[DFT (r2SCAN)] Na4SnO3 [Cc], -1.6% biaxial strain in the (100) plane: volume = 16.1 Å³ per atom
[PET-OMAD-S (machine-learned potential)] ordered Ba0.5Ca0.5Al4 [C2/m, #12] (remark: doubtful; without LO-TO splitting): highest zone-center phonon frequency = 360 cm⁻¹
[DFT (PBE)] PbSeSnTe [P4/mmm, #123], -2% biaxial strain in the (001) plane: volume = 30.7 Å³ per atom
[DFT (PBEsol)] CrMo2N6Ta3 [P3m1, #156], -0.5% biaxial strain in the (0001) plane: density of states within about 0.4 eV of the Fermi level = 0.426 states/eV per atom, energy relative to the unstrained cell = 1.326 meV/atom, mean in-plane stress, positive in tension = -3.753 GPa
[PBE+U] EuPtSb [Pnma, #62]: formation energy = -0.96 eV per atom
[DFT (PBE)] S7Sn3TeTi [R3m, #160]: lattice constant a = 7.683 Å, lattice constant c = 17.49 Å, density = 4.213 g/cm³, mean distance to the nearest neighbour = 2.553 Å, shortest distance from Te to its first shell of neighbours = 2.919 Å, longest distance from Te to its first shell of neighbours = 2.919 Å
[DFT (PBE)] MoCrO6 [Pm] (remark: doubtful): mean electron effective mass = 3.36 electron masses
[DFT (PBEsol)] alpha-LiH2N [I-4]: lattice constant a = 4.895 Å, lattice constant c = 10.22 Å, density = 1.246 g/cm³, mean distance to the nearest neighbour = 1.291 Å [experiment: a = 5.032, c = 10.256 Å (α, tetragonal), density = 1.18 g/cm³ (298 K)]
[PET-OMat-S (machine-learned potential)] Bi2FeO6Ru [C2/m, #12], at 1.5 GPa: volume = 12.8 Å³ per atom
[DFT (r2SCAN)] PbSiSn2 [P2_1/m, #11]: density = 6.034 g/cm³, mean distance to the nearest neighbour = 2.638 Å, lattice constant a = 7.863 Å, lattice constant b = 4.468 Å, lattice constant c = 7.873 Å, β of the conventional cell = 109.8 °
[DFT (PBEsol)] HfN2V [P4/mmm, #123], spins ferromagnetic: net magnetic moment = 0.23 μB per atom
[WC] ordered Ba0.5Sr0.5RuO3 [P4/mmm, #123], -4.5% biaxial strain in the (001) plane, other dimensions held (remark: doubtful): spin polarisation near the Fermi level = 7.18 %, largest spin moment on one atom = 0.799 μB